| Compound | Space group | Case | Method | Volume [Å³/atom] |
|---|---|---|---|---|
| monoclinic ordered Ta0.25Nb0.75N | Pm | -1% [010] uniaxial strain | PET-OMat-S (machine-learned potential) | 13.3 |